{"formula": "elementary step HCOOH* → HCO* + OH* over Ir(111) in the presence of 2.9 preadsorbed PF3 species per nm²", "case": "in-plane cell area 1.03 nm²", "xc": "harmonic transition-state theory on RPBE//rev-vdW-DF2", "remark": "any barrier to entering the layer is left out", "log10 of the reactive sticking coefficient at 300 °C, neglecting site blocking by the layer": -12.0}
{"formula": "perovskite SrTiO3:Ca (4 Ca_Sr per 8 f.u.)", "case": "disorder represented by one quasirandom cell (P1), (111) film with both in-plane strains at -2%", "xc": "r²SCAN+rVV10", "remark": "not checked against measurements; the perovskite cell's tilts and polarity may come from its cation order", "strain energy referenced to the fully relaxed, stress-free cell [meV per formula unit]": 49.9}
{"formula": "H adatom added to Al/Ni-terminated NiAl(110) precovered with H at 12.8 nm⁻²", "case": "in-plane cell area 0.94 nm²", "xc": "optB88-vdW//rev-vdW-DF2", "remark": "the same calculation in rev-vdW-DF2 missed its lab check on clean surfaces", "energy of formation from H2(g) [eV]": -0.01, "adsorption energy relative to that on the clean surface (positive = destabilized) [eV]": 0.24}
{"formula": "ferroelectric lithium metatantalate", "sg": "#161", "case": "Cd on the Li site (Cd_Li)", "xc": "HSE", "remark": "a further charge may be stable; this method missed its lab check", "highest stable charge state [e]": 1, "lower limit of the stable charge states [e]": 0.00}
{"formula": "Al3 Hf1", "sg": "#139", "case": "tetragonal D0_22, Al excess of 0.2 at.%", "xc": "RPBE + transition-state theory with r²SCAN vibrations", "remark": "the same calculation in r2SCAN missed its lab check on diffusion in compounds; a lower path may exist", "in-plane (basal) diffusion activation energy Q at 300 °C for net transport of entire formula units (not tracer diffusion) [eV]": 2.95, "common logarithm of the basal-plane net-transport diffusivity (not the tracer value) of whole formula units in cm²/s at 100 °C": -42.0, "common logarithm of the basal-plane net-transport diffusivity (not the tracer value) of whole formula units in cm²/s at 300 °C": -28.3, "common logarithm of the basal-plane net-transport diffusivity (not the tracer value) of whole formula units in cm²/s at 400 °C": -24.4}
{"formula": "non-crystalline In–Ga–Zn oxide with [In]:[Ga]:[Zn] = 10:1:1", "case": "O atom (bonded to 3 In and 1 Ga; 2.52 Å from the defect) at an O vacancy holding two H (charge 0; as two H on metals; the missing O was bonded to 2 In and 1 Ga; nearest metals In at 1.8 Å, In at 2.1 Å, Ga at 2.9 Å, In at 3.2 Å and In at 3.5 Å)", "xc": "r²SCAN", "remark": "not checked against measurements; a learned potential made the glass; with the core hole its sign may differ", "O 1s BE shift (initial state only) vs. mean O BE of the defect-free film [eV]": 0.41, "initial-state ΔBE(O 1s) vs. the same atom without the defect [eV]": 0.12}
{"formula": "an O vacancy with added N near the interface of amorphous HfO2 on amorphous Al2O3", "case": "0.1 Å into the amorphous Al2O3 from interface 1", "xc": "HISS", "remark": "one site in one model; a metastable level in HSE06; the same calculation in HSE06 missed its lab check", "+1/0 CTL referenced to the VBM of amorphous HfO2 [eV]": 3.13}
{"formula": "gas-phase dissociative electron attachment e⁻ + SbCl2(OiPr) → SbCl2 + OiPr⁻", "xc": "r²SCAN-D4//ωB97X-D3(BJ)", "remark": "not checked against measurements", "0 K thermochemical threshold energy [eV]": 1.36}
{"formula": "Si3H8* → SiH3SiHSiH3* + H* step on a CoSi(100) slab with Co/Si termination and 2.6 acac per nm² already adsorbed", "case": "1.56 nm² cell, acac: acetylacetonate", "xc": "RPBE//rev-vdW-DF2", "remark": "not checked against measurements; an adsorbate has partly split; it may split as it lands", "reaction energy at infinite separation of the adsorbed species [eV]": -0.04}
{"formula": "non-crystalline In–Ga–Zn oxide with [In]:[Ga]:[Zn] = 4:1:1", "case": "O atom (bonded to 1 In, 1 Ga and 1 Zn; to 2 In, 1 Ga and 1 Zn without the defect; 2.61 Å from the defect) at an O vacancy (charge +2; the missing O was bonded to 4 In; nearest metals In at 2.2 Å, In at 2.4 Å, In at 2.5 Å, In at 2.7 Å and In at 3.6 Å)", "xc": "r²SCAN", "remark": "not checked against measurements; a learned potential made the glass; without the cell's charged background, about 0.2 eV higher per unit of positive charge; with the core hole its sign may differ", "O 1s BE shift (initial state only) vs. mean O BE of the defect-free film [eV]": 0.68, "initial-state ΔBE(O 1s) vs. the same atom without the defect [eV]": -0.12}
{"formula": "glassy In2O3", "case": "O atom (bonded to 4 In; 3.42 Å from the defect) at interstitial H (charge +1; as a hydroxyl; nearest metals In at 2.4 Å, In at 2.7 Å, In at 2.8 Å, In at 2.9 Å and In at 3.7 Å)", "xc": "HSE06 on r²SCAN geometries", "remark": "such values missed their lab check; a learned potential made the glass; the sign means little, as η is near 1", "nuclear quadrupole coupling constant C_Q of ¹⁷O [MHz]": 3.33}
{"formula": "wurtzite GaN co-doped with Zn (8.33% of cation sites) and Hf (8.33% of cation sites)", "case": "(0001) layer, +2% biaxial strain, one quasi-random Ga40Zn4Hf4N48 structure, lowest polarization-inversion path found with no constraint on the path, 48 formula units", "xc": "r²SCAN", "remark": "not checked against measurements; a harder search found a lower structure", "energy barrier to polarisation reversal, ΔEb [meV per formula unit]": 94.5}
{"formula": "amorphous Ga-Zn-O with Ga:Zn = 1:2", "case": "O atom (bonded to 2 Ga and 1 Zn; 1.87 Å from the defect) at interstitial H (charge +1; as a hydroxyl; nearest metals Zn at 2.3 Å, Zn at 2.4 Å, Ga at 2.6 Å, Zn at 2.7 Å and Zn at 3.1 Å)", "xc": "LAK on r²SCAN geometries", "remark": "such values missed their lab check; a learned potential made the glass; includes a lasting rearrangement of the glass", "nuclear quadrupole coupling constant C_Q of ¹⁷O [MHz]": 4.28}
{"formula": "a shorted capacitor of polar (Pca21) HfO2 (001) between W(110) electrodes", "case": "8 cation planes thick, bcc W strained to fit the film, abrupt single-domain model, polarization counted from cubic fluorite, with 1 O removed for each outermost cation at its top interface, polarized toward the top interface", "xc": "RPBE on r²SCAN+rVV10 geometries", "remark": "not checked against measurements", "electron barrier shift ΔΦe at the upper interface (nonstoichiometric minus stoichiometric) [eV]": -1.53}
{"formula": "2H-MoS2 (space group P63/mmc) with W replacing 4.17% of the Mo atoms (7.7×10²⁰ cm⁻³)", "case": "regular array of neutral impurities in a bulk layered crystal clamped at its undoped r2SCAN+rVV10 lattice", "xc": "r²SCAN+rVV10", "remark": "not checked against measurements", "average linear lattice strain if the cell were allowed to relax [%]": 0.004, "stress-free strain along c [%]": 0.008, "stress-free strain perpendicular to c [%]": 0.002, "linear lattice strain per unit dopant concentration [Å³]": 0.05, "calculated strain-only band gap change ΔEg on doping [eV]": 0.000}
{"formula": "rutile tin(IV) oxide", "sg": "#136", "case": "Zn-Al pair (Zn_Sn–Al_Sn), charge -2, spin 1/2, about Cs symmetry, nucleus: O with 1 Al at 2.01 Å and 1 Sn at 2.15 Å, with the most spin", "xc": "r²SCAN on HSE06 geometries", "¹⁷O quadrupole coupling constant [MHz]": -12.9, "spin density integrated over the atom's Voronoi cell [electrons]": 0.848}